N2 coadsorbed with EtCp on Mo(110) (EtCp preadsorbed at 2.3 nm⁻²), 1.75 nm² cell | rev-vdW-DF2 | smallest bond length between N of the adsorbate and Mo of the surface: 2.06 Å | d_N–N of the adsorbed species: 1.33 Å